DFT results

LAK run on TaW2N3 (Amm2, No. 38), +3% biaxial strain in the (100) plane finished: N(E) within ~0.2 eV of EF = 0.478 states/eV per atom